| formula | space group | system | method | remark | result | experiment |
|---|---|---|---|---|---|---|
| BiSbSeTe2 | Pm | nanosheet, 1L | r²SCAN+D3(BJ) | doubtful | electron affinity 4.38 eV | - |
| GaAlN2 | P3m1 | - | GGA-PBE | doubtful: it includes the strain energy of another functional's geometry | E_f -0.84 eV per atom | - |
| wurtzite BeO(10-10) | P6_3mc | film thickness 9.3 Å | HSE06@PBE | - | electron affinity 1.10 eV | BeO (P63mc): electron affinity = 1.5 eV |
| CoCuSi4(11-20) | R-3m | film thickness 7.7 Å | GGA-PBE | doubtful: it includes the strain energy of another functional's geometry | surface energy σ 1.03 J/m² | - |